DFT results

According to HSE06, HfZrSiGeO8 (No. 3) (remark: doubtful: it includes the strain energy of another functional's geometry) has an energy of mixing ΔE_mix (reference states: HfZrSi2O8 and HfZrGe2O8, both in space group C222) of 3.062 meV per atom.